With optB88-vdW//rev-vdW-DF2, we obtain for an adlayer of CO on Rh(100) (1.16 nm² cell) (remark: a forced packing, past saturation; lies above a mixture of thinner and denser layers in rev-vdW-DF2) an average adsorption energy per adsorbate at a coverage of 14.6 nm⁻² (negative if bound) of -1.51 eV. With r2SCAN+rVV10//rev-vdW-DF2, we obtain for NO* on Al/Cu-terminated η2-CuAl(001) (b < c < a) (supercell area of 1.23 nm²) (remark: not checked against measurements; the surface itself rearranges) an average adsorption energy per adsorbate at a coverage of 4.1 nm⁻² (negative if bound) of -2.65 eV. With RPBE//rev-vdW-DF2, we obtain for surface-bound NO on the mixed Al/Ru-terminated (110) plane of RuAl (supercell area of 1.01 nm²) (remark: not checked against measurements; at best metastable in rev-vdW-DF2) an average adsorption energy per adsorbate at a coverage of 9.9 nm⁻² (negative if bound) of -1.90 eV and an average adsorption energy per adsorbate at a coverage of 15.8 nm⁻² (negative if bound) of -0.85 eV.